Q: What does r²SCAN give for Cs2BaSrF6 (Fm-3m)?
A: The mean electronic dielectric constant ε<sub>∞</sub> is 2.147, the directionally averaged long-wavelength refractive index is 1.465 and the refractive index difference n<sub>e</sub> − n<sub>o</sub> is 0.000.

Q: What does GGA-PBEsol give for BaBiSbO<sub>6</sub> (No. 149)?
A: The mean electronic dielectric constant ε<sub>∞</sub> is 3.981, the average lattice thermal conductivity at 300 K is 4.229 W/m-K, the basal-plane (⊥ c) lattice thermal conductivity at T = 300 K is 4.957 W/m-K, the c-axis lattice thermal conductivity at 300 K is 2.773 W/m-K, the average κ<sub>L</sub> at 300 K (isotopically pure) is 4.241 W/m-K and the directionally averaged long-wavelength refractive index is 1.995.

Task: estimate the GGA-PBEsol result for MgLi2SnS4 (I-42m).
Answer: mean electronic dielectric constant ε<sub>∞</sub> 4.686, directionally averaged long-wavelength refractive index 2.165 and refractive index difference n<sub>e</sub> − n<sub>o</sub> -0.007

Q: What does DFT-LDA give for MgLu<sub>2</sub>HfO<sub>6</sub> (No. 146)?
A: The mean electronic dielectric constant ε<sub>∞</sub> is 4.201, the directionally averaged long-wavelength refractive index is 2.050 and the refractive index difference n<sub>e</sub> − n<sub>o</sub> is -0.058.